{"compound": "V₂Cr₂C₃", "space_group": "Cmcm", "system": "(130) facet, ISPIN = 1", "method": "r2SCAN meta-GGA", "E_surf [J/m²]": 1.96}
{"compound": "HoMn₆Ge₆", "space_group": "P6/mmm", "system": "(101̄0) facet", "method": "r2SCAN meta-GGA", "E_surf [J/m²]": 1.39}
{"compound": "LuAgGe", "space_group": "P6̄2m", "system": "(112̄1) facet", "method": "r2SCAN meta-GGA", "E_surf [J/m²]": 1.25}
{"compound": "Li₂PbO₃", "space_group": "C2/c", "system": "(101) facet", "method": "r2SCAN meta-GGA", "E_surf [J/m²]": 0.67}
{"compound": "Ti₃WMo₂B₄", "space_group": "Amm2", "system": "(001) facet", "method": "r2SCAN meta-GGA", "E_surf [J/m²]": 3.39}
{"compound": "Zr₃V(P₂O₇)₄", "space_group": "P1", "system": "(100) facet", "method": "r2SCAN meta-GGA", "E_surf [J/m²]": 0.85}
{"compound": "Ni₃Si₂O₅(OH)₄", "space_group": "P31m", "system": "(101̄0) facet", "method": "r2SCAN+U+rVV10", "E_surf [J/m²]": 2.01}
{"compound": "Cu₂GeSe₂S", "space_group": "Cc", "system": "(010) facet", "method": "r2SCAN meta-GGA", "E_surf [J/m²]": 0.41}
{"compound": "ZnAs", "space_group": "Pbca", "system": "(111) facet", "method": "r2SCAN meta-GGA", "E_surf [J/m²]": 0.53}
{"compound": "Sr8Zr7RuO24", "space_group": "P-1", "system": "(11-1) surface", "method": "r2SCAN meta-GGA", "E_surf [J/m²]": 1.35}
{"compound": "Er₂Ni₁₂Ge₇", "space_group": "P6̄", "system": "(112̄0) facet, ISPIN = 1", "method": "r2SCAN meta-GGA", "E_surf [J/m²]": 1.73}
{"compound": "La₄Sb₃", "space_group": "I4̄3d", "system": "(110) facet", "method": "DFT (PBEsol)", "E_surf [J/m²]": 0.98}